Computed values

Within r²SCAN+rVV10, C4H4CuN3O3 (Pnma) is found to have a nearest neighbours (C–H) of 1.08 Å, a nearest neighbours (O–N) of 1.24 Å, a nearest neighbours (C–N) of 1.35 Å and a nearest neighbours (Cu–N) of 1.89 Å.

Within r2SCAN, Na2CuHgF8 (P-1) is found to have a formation energy of -2.0 eV per atom.

Ir1 O6 Sc2 (P42/mnm) was studied in r2SCAN, where its field gradient Vzz (Sc) equals 1.75 ×10²¹ V/m², its field gradient's asymmetry (Sc) equals 0.42, its quadrupole coupling size (Sc) equals 9.32 MHz and its highest NQR line (Sc) equals 1.96 MHz.

Al1 Cr1 V3 (C2/m) was studied in r2SCAN, where its mean Bader basin volume (V) equals 13.0 Å³, its mean Bader basin volume (Cr) equals 14.9 Å³ and its mean Bader basin volume (Al) equals 14.6 Å³.

In1 Pd1 Ti2 (P4/mmm) was studied in r2SCAN, where its electrons per atom (filled shells, Ti 3d) equals 2.9, its band centre from the Fermi level (filled shells, Ti 3d) equals -1.54 eV, its electrons per atom (filled shells, Pd 4d) equals 9.2, its band centre from the Fermi level (filled shells, Pd 4d) equals -3.49 eV, its electrons per atom (filled shells, In 5s) equals 1.2 and its band centre from the Fermi level (filled shells, In 5s) equals -6.32 eV.

Co2 La5 Sb1 (I4/mcm) was studied in r2SCAN, where its magnetic moment equals 0.0 μB per atom.

Within r²SCAN+rVV10, La4 O1 Sb2 (P21/m) is found to have a states at Fermi level with spin-orbit coupling of 0.59 per eV per atom.

Within r2SCAN, Ca5Ni2Sb (I4/mcm) is found to have an elastic constant (C11) of 65.7 GPa, an elastic constant (C12) of 26.9 GPa, an elastic constant (C13) of 30.1 GPa, an elastic constant (C33) of 43.1 GPa, an elastic constant (C44) of 27.1 GPa and an elastic constant (C66) of 23.3 GPa.

Within HSE06, ordered TiBr0.5Cl1.5 (Pmn21) is found to have a calculated band gap of 2.6 eV.

As3 Ca2 Pd6 (P-62m) was studied in r2SCAN, where its states at the Fermi level per eV per atom of its element (Ca 3d) equals 0.15, its states at the Fermi level per eV per atom of its element (Pd 4d) equals 0.19, its states at the Fermi level per eV per atom of its element (As 4s) equals 0.030 and its states at the Fermi level per eV per atom of its element (As 4p) equals 0.24.

Cl6 Cs1 In1 Pb1 (P312) was studied in r²SCAN+rVV10, where its energy above hull equals 67 meV/atom, its cohesive energy equals 3.24 eV/atom, its density equals 3.44 g/cm³ and its formation energy with spin-orbit coupling equals -1.609 eV/atom.

Within r2SCAN, Ca1 Pt5 Sb1 (R-3) is found to have a calculated band gap with spin-orbit coupling of 0.00 eV.